HfS2 [P-3m1], 1T polytype, in shear on (0001) along [1-100], other stresses relaxed
functional: r2SCAN+rVV10
remark: the indices depend on the axes' setting, which may be turned 180° about c from the usual one
bond distance r_Hf–S (bond with the largest elongation, shear strain 0%): 2.540 angstrom
bond distance r_Hf–S (bond with the largest elongation, shear strain 1.4%): 2.540 angstrom
bond distance r_Hf–S (bond with the largest elongation, shear strain 3.5%): 2.541 angstrom
bond distance r_Hf–S (bond with the largest elongation, shear strain 5.2%): 2.541 angstrom
bond distance r_Hf–S (bond with the largest elongation, shear strain 6.1%): 2.541 angstrom
bond distance r_Hf–S (bond with the largest elongation, shear strain 7%): 2.541 angstrom